First-principles data

Task: estimate the r²SCAN on HSE06 geometries result for C on Si's site next to a vacancy of Si in diamond cubic Si (Fd-3m) (charge +1, spin 1/2, about C3v symmetry, nucleus: Si with 4 Si at 2.35 to 2.36 Å, 6.16 Å from the atom with the most spin, mean of 3 alike) (remark: sensitive to the k-mesh).
Answer: spin density integrated over the atom's Voronoi cell 0.007 electrons